First-principles data

monoclinic NaAuF2 in P21/m, #11; WC; average DOS within approximately ±0.4 eV of the Fermi level 0.290 states/eV per atom
monoclinic In2AlSbAs2 in Cm, #8; PET-OMAD-S (machine-learned potential); volume 28.2 Å³/atom